CaF2 [Fm-3m], fluorite-type structure, in tension along [110], other stresses relaxed by r2SCAN meta-GGA (remark: past the first instability in r2SCAN) => ΔV/V_0 at 27.5% tensile strain 17.3 %, ΔV/V_0 at 30% tensile strain 19.4 %, ΔV/V_0 at 32.5% tensile strain 21.5 %
GaN [P63mc], ordered alloy with Sc on 1 of 6 Ga sites, wurtzite structure, neutral Ga5ScN6 cell of symmetry P31m, in tension along [0001], other stresses relaxed by r2SCAN meta-GGA => ΔV/V_0 at 13.9% tensile strain 9.2 %, ΔV/V_0 at 14.5% tensile strain 9.7 %, ΔV/V_0 at 15% tensile strain 10.2 %, ΔV/V_0 at 15.3% tensile strain 10.6 %, ΔV/V_0 at 15.6% tensile strain 10.9 %, ΔV/V_0 at 16.2% tensile strain 11.8 %
TaN [P-6m2], WC-type structure, in compression along [0001], other stresses relaxed by r2SCAN meta-GGA => relative volume change at 12% compressive strain -7.4 %, relative volume change at 14% compressive strain -8.4 %, relative volume change at 16% compressive strain -9.6 %, relative volume change at 18% compressive strain -10.4 %, relative volume change at 20% compressive strain -11.4 %
Ta [Im-3m], in compression along [100], other stresses relaxed by r2SCAN meta-GGA => relative volume change at 0.8% compressive strain -0.2 %, relative volume change at 2% compressive strain -0.5 %, relative volume change at 4% compressive strain -0.9 %, relative volume change at 5% compressive strain -1.0 %, relative volume change at 5.5% compressive strain -0.9 %, relative volume change at 6% compressive strain -0.9 %